Simulation summary

Task: estimate the r²SCAN+rVV10 result for Sc5SbTe4 (I4/m).
Answer: ρλ figure of merit along the worst transport axis 14.6 ×10⁻¹⁶ Ω m²